When a random alloy of Ca0.35Sr0.65WO4 (I41/a) is calculated with HSE06, the theoretical band gap including spin-orbit coupling is 5.88 eV and the theoretical Eg bowing factor is 0.09 eV.